Computed values

- Cr2Ga (I4/mmm): GAM electronic DOS in a window of about ±0.2 eV centered on the Fermi energy 0.982 states/eV per atom, average band velocity magnitude at EF 2.350 10⁵ m/s
- Ru3Zn (Pmmm): r2SCAN+SOC electronic DOS in a window of about ±0.2 eV centered on the Fermi energy 0.913 states/eV per atom, average band velocity magnitude at EF 4.090 10⁵ m/s
- In2Te (R-3m), at 8 GPa: HSE06 electronic DOS in a window of about ±0.2 eV centered on the Fermi energy 0.322 states/eV per atom
- GaAuSSe (Cm, monoclinic): rVV10 electronic DOS in a window of about ±0.2 eV centered on the Fermi energy 0.245 states/eV per atom
- hcp magnesium, -1.2% [11-20] uniaxial strain: PBEsol electronic DOS in a window of about ±0.2 eV centered on the Fermi energy 0.404 states/eV per atom, average band velocity magnitude at EF 9.258 10⁵ m/s, free-carrier plasma energy averaged over all directions 7.713 eV, product of resistivity and electron mean free path, averaged over directions 9.594 10⁻¹⁶ Ω m², strain energy 0.742 meV atom⁻¹, uniaxial stress σ (positive in tension) -0.618 GPa
- calcium copper oxide (Ca2CuO4) (I4/mmm, tetragonal): PBEsol electronic DOS in a window of about ±0.2 eV centered on the Fermi energy 0.414 states/eV per atom, Hill-averaged shear modulus GH 67.87 GPa, VRH Young's modulus 174.1 GPa, C11 236.7 GPa, C12 60.26 GPa, C13 83.07 GPa
- titanium iridium boride (Ti2IrB2) (P4/mbm, tetragonal): HSE06 electronic DOS in a window of about ±0.2 eV centered on the Fermi energy 0.351 states/eV per atom
- AgNi4Sn (F-43m): PBEsol electronic DOS in a window of about ±0.2 eV centered on the Fermi energy 1.092 states/eV per atom, Hill-averaged shear modulus GH 44.40 GPa, VRH Young's modulus 122.5 GPa, C11 217.6 GPa, C12 144.3 GPa, C44 50.46 GPa
- MgMoIr2 (P4/mmm): BLYP electronic DOS in a window of about ±0.2 eV centered on the Fermi energy 0.609 states/eV per atom, average band velocity magnitude at EF 5.696 10⁵ m/s
- intermetallic ZrRhPdAg (Pmmm, orthorhombic): HSE06 electronic DOS in a window of about ±0.2 eV centered on the Fermi energy 0.152 states/eV per atom, average band velocity magnitude at EF 4.996 10⁵ m/s
- Ge2Si3C3 (P3m1, trigonal), shear strain of +1.5% between the [11-20] and [1-100] directions: r2SCAN electronic DOS in a window of about ±0.2 eV centered on the Fermi energy 0.208 states/eV per atom, strain energy 1.126 meV atom⁻¹, shear stress τ 1.731 GPa
- intermetallic ScZrZn (P4/nmm, tetragonal): LDA electronic DOS in a window of about ±0.2 eV centered on the Fermi energy 0.883 states/eV per atom
- RuRh (I41/amd): PBEsol electronic DOS in a window of about ±0.2 eV centered on the Fermi energy 1.194 states/eV per atom, average band velocity magnitude at EF 5.058 10⁵ m/s, free-carrier plasma energy averaged over all directions 8.742 eV, ħω_p,ab 9.003 eV, unscreened plasma frequency along c 8.194 eV, product of resistivity and electron mean free path, averaged over directions 4.025 10⁻¹⁶ Ω m²
- NiFe5 (P2/m): PBEsol+SOC electronic DOS in a window of about ±0.2 eV centered on the Fermi energy 1.022 states/eV per atom, largest local magnetic moment (spin contribution) 2.535 μ_B, max. abs. orbital moment on a single atom 0.061 μ_B
- palladium boride (PdB3) (P-6m2, hexagonal): HSE06 electronic DOS in a window of about ±0.2 eV centered on the Fermi energy 0.253 states/eV per atom, average band velocity magnitude at EF 6.610 10⁵ m/s
- body-centered tetragonal indium: HSE06 electronic DOS in a window of about ±0.2 eV centered on the Fermi energy 0.374 states/eV per atom, average band velocity magnitude at EF 17.48 10⁵ m/s
- copper dialuminide (Cmcm, orthorhombic): PBEsol electronic DOS in a window of about ±0.2 eV centered on the Fermi energy 0.341 states/eV per atom, free-carrier plasma energy averaged over all directions 9.701 eV, product of resistivity and electron mean free path, averaged over directions 6.364 10⁻¹⁶ Ω m²
- LaScPt2Zn (I-4m2), +3% biaxial strain in the (001) plane: WC electronic DOS in a window of about ±0.2 eV centered on the Fermi energy 0.760 states/eV per atom
- zirconium palladium antimonide (ZrPd6Sb) (P4/mmm, tetragonal): PBEsol electronic DOS in a window of about ±0.2 eV centered on the Fermi energy 0.462 states/eV per atom, Hill-averaged shear modulus GH 66.93 GPa, VRH Young's modulus 179.1 GPa, C11 280.0 GPa, C12 119.1 GPa, C13 149.5 GPa
- SbB3P2As2 (P3m1), on the lattice of AlB3P2As2: r2SCAN electronic DOS in a window of about ±0.2 eV centered on the Fermi energy 0.320 states/eV per atom
- Sn2Si2CGe3 (Amm2, orthorhombic), at a pressure of 4 GPa: LDA electronic DOS in a window of about ±0.2 eV centered on the Fermi energy 0.140 states/eV per atom
- B1 hafnium nitride: LAK electronic DOS in a window of about ±0.2 eV centered on the Fermi energy 0.300 states/eV per atom, average band velocity magnitude at EF 10.96 10⁵ m/s
- intermetallic HfPb (Cmcm, orthorhombic): r2SCAN+SOC electronic DOS in a window of about ±0.2 eV centered on the Fermi energy 0.496 states/eV per atom, average band velocity magnitude at EF 2.946 10⁵ m/s
- intermetallic ZrIr2Zn (P4/mmm, tetragonal): r2SCAN electronic DOS in a window of about ±0.2 eV centered on the Fermi energy 0.216 states/eV per atom, average band velocity magnitude at EF 5.996 10⁵ m/s